DFT results

Within r2SCAN, tetragonal Co6TiTa (space group #107) (remark: doubtful) is found to have an electronic density of states near the Fermi level (within about 0.2 eV) of 0.565 states/eV per atom, a spin polarisation in the vicinity of the Fermi level of -56.85 % and a maximum atom-resolved spin moment of 1.635 μ_B. Within PBEsol, tetragonal PdPt5Ta4 (space group #123) is found to have an elastic stiffness constant C33 of 426.4 GPa, an elastic stiffness constant C44 of 144.6 GPa, a Hill-averaged Poisson ratio of 0.307, an isotropic aggregate VP of 4.653 km/s, a shear sound speed (polycrystalline) of 2.454 km/s and a ΘD (elastic) of 326.2 K. Within HSE06, φ-In2Ag (space group #140) (under uniaxial strain of +1.5% in the [110] direction, other dimensions fixed) is found to have an electronic density of states near the Fermi level (within about 0.2 eV) of 0.329 states/eV per atom, an E(ε) − E(0) of 0.838 meV atom⁻¹ and a longitudinal stress in uniaxial tension (+) or compression (−) of 0.789 GPa. monoclinic ordered PbS0.25Se0.5Te0.25 (space group #10) was studied in r2SCAN, where its formation enthalpy equals -0.6 eV/atom. Within HISS, triclinic C4H6Cl10Ge4 (space group #2) (under uniaxial strain of +0.5% in the [010] direction) is found to have a computed direct band gap of 6.012 eV. Within PET-MAD-S 1.6 (machine-learned potential), rhombohedral VGa3O7 (space group #160) (remark: without LO-TO splitting) is found to have a highest optical phonon frequency at Γ of 1005 cm-1. Within r2SCAN, monoclinic NiPdTi2Si4 (space group #6) (under uniaxial strain of -1.2% in the [010] direction) is found to have an atomic volume of 14 Å3/atom. Within HSE06, trigonal BaSi2 (space group P-3m1) (-1.6% uniaxial strain along [11-20]) is found to have a computed bandgap energy of 0.0 eV. When unstrained BaSi2 (orthorhombic, BaSi2 type, Pnma) is measured, the band gap is 1.3 eV (300 K, indirect; one of two listed values). Within LDA, SrHg2Ga2 (space group P4/nmm) (on the lattice of SrAu2Ga2) is found to have a computed bandgap energy of 0.0 eV. Within mBEEF, hexagonal Nb2WS4Se2 (space group #187) is found to have an electronic density of states near the Fermi level (within about 0.2 eV) of 0.659 states/eV per atom. Within mBJ, orthorhombic HgAuCsSe2 (space group #67) is found to have a computed direct band gap of 2.066 eV. cubic HgBe3Te4 (space group #215) was studied in r2SCAN, where its electron band mass equals 0.16 m_0.